Within PBEsol, Y3O4I (P4/mmm) is found to have a bulk modulus of 68 GPa.